compound; space group; system; theory; remark; result
AuAg4; -; slab model of the (10-11) surface, approx. thickness: 10 Å, orientation: {733} (parent cubic basis); DFT-HSE06; -; computed bandgap 0.0 eV
MgZnO2; Pmm2; -; DFT-r2SCAN; -; "lattice constant a 3.230 Å; b-axis length 6.446 Å; c 9.080 Å"
Ti2RhPtCu2Al2; P-4m2; neutral Al-on-Cu antisite (site 2 of 2), 32-atom cell, from the pure elements; PET-OMat-S (machine-learned potential); -; E_f -0.2 eV
tetragonal Mg2YSnN; P4/mmm; -; r²SCAN+D3(BJ)+SOC; -; DOS within ~0.4 eV of EF 0.064 states/eV per atom
tetragonal WCr4; I4/m; -; OFR2; doubtful: it includes the strain energy of another functional's geometry; ΔEf 0.1 eV atom⁻¹
trigonal SrIrRhO6; P312; -; rev-vdW-DF2; doubtful: it includes the strain energy of another functional's geometry; ΔEf -1.4 eV atom⁻¹
tetragonal BaMnIrAs2; I-4m2; (1 0 0)-oriented surface, 3.9 Å thick; DFT-PBEsol; "not the ground state; doubtful"; work function 4.2 eV
rhombohedral CoPd3; R-3m; (11-20)-oriented surface, 4.0 Å thick; DFT-r2SCAN; -; "DOS within ~0.2 eV of EF 1.050 states/eV per atom; spin polarisation in the vicinity of the Fermi level -66.27 %; maximum spin magnetic moment on a single atom 2.247 μB"